Ta₂S₈At (No. 97)
functional: r²SCAN+rVV10
density of states at the Fermi level: 0.12 per eV per atom

CoNi2 (Pm)
functional: DFT (r2SCAN)
density of states at the Fermi level: 1.14 per eV per atom

SrLaCu₄ (No. 47)
functional: DFT (r2SCAN)
density of states at the Fermi level: 0.65 per eV per atom

Ba₂CuGe₂Si (No. 69)
functional: DFT (r2SCAN)
density of states at the Fermi level: 0.15 per eV per atom

Rb₈Rh₃O₈ (No. 12)
functional: r²SCAN+rVV10
density of states at the Fermi level: 0.60 per eV per atom

Ba₂Pd₂Zn (No. 71)
functional: DFT (r2SCAN)
density of states at the Fermi level: 0.69 per eV per atom

Co₄Zn₉ (No. 217)
functional: DFT (r2SCAN)
density of states at the Fermi level: 0.38 per eV per atom

alpha-ThC₂
functional: DFT (r2SCAN)
density of states at the Fermi level: 0.34 per eV per atom

YbAgGe (No. 189)
functional: DFT (r2SCAN)
density of states at the Fermi level: 1.73 per eV per atom

ordered La₃SbTe₁.₅Se₀.₅ (No. 12)
functional: r²SCAN+rVV10
density of states at the Fermi level: 0.46 per eV per atom

Sc3Rh (Immm)
functional: DFT (r2SCAN)
density of states at the Fermi level: 0.85 per eV per atom

Sr₂ScPd₇P₃ (No. 119)
functional: DFT (r2SCAN)
density of states at the Fermi level: 0.35 per eV per atom

LiGe (No. 141)
functional: DFT (r2SCAN)
density of states at the Fermi level: 0.20 per eV per atom

La₆AsP₂Te₃ (No. 12)
functional: r²SCAN+rVV10
density of states at the Fermi level: 0.43 per eV per atom

SrCaPdSi₃ (No. 69)
functional: DFT (r2SCAN)
density of states at the Fermi level: 0.33 per eV per atom

PrNiIn₄ (No. 63)
functional: DFT (r2SCAN)
density of states at the Fermi level: 0.37 per eV per atom

Sc₃FeAl₃Sn₂ (No. 189)
functional: DFT (r2SCAN)
density of states at the Fermi level: 0.11 per eV per atom

VRu₃Ga₂ (No. 123)
functional: DFT (r2SCAN)
density of states at the Fermi level: 0.39 per eV per atom

LaPt2Cu3 (Cmmm)
functional: DFT (r2SCAN)
density of states at the Fermi level: 0.32 per eV per atom

CoRu₃Al₄ (No. 139)
functional: DFT (r2SCAN)
density of states at the Fermi level: 0.60 per eV per atom

Sc₂IrSi (No. 38)
functional: DFT (r2SCAN)
density of states at the Fermi level: 0.60 per eV per atom

Sr₂SnSb₂ (No. 127)
functional: r²SCAN+rVV10
density of states at the Fermi level: 0.51 per eV per atom

MoRuRhIr (No. 47)
functional: DFT (r2SCAN)
density of states at the Fermi level: 0.56 per eV per atom

Mg₃Ir (No. 62)
functional: DFT (r2SCAN)
density of states at the Fermi level: 0.32 per eV per atom